{"formula": "first transition state in the aqueous cleavage of the Si-O bond of Si(OH)3-OGe(OH)3 (a cluster model of SiGe's oxide) by HF", "case": "3 further explicit waters, etchant at 1 mol/L, associative path; at this point: Si-F forms and H transfer", "xc": "ωB97M-V/SMD//B3LYP-D4", "WBI(Si–O_leaving)": 0.69, "IAO net charge q(Si) of the central atom [e]": 1.91, "charge of the departing O atom in the intrinsic atomic orbital basis [e]": -0.97, "Wiberg bond index of the forming Si–F bond": 0.22}
{"formula": "second intermediate in the aqueous cleavage of the Si-N bond of Si(OSiH3)3-NHSiH3 (a cluster model of silicon oxynitride) by F⁻", "case": "3 further explicit waters, etchant at 1 mol/L, associative path; at this point: adduct", "xc": "ωB97M-V/SMD//B3LYP-D4", "WBI(Si–N_leaving)": 0.38, "IAO net charge q(Si) of the central atom [e]": 1.84, "charge of the departing N atom in the intrinsic atomic orbital basis [e]": -0.94}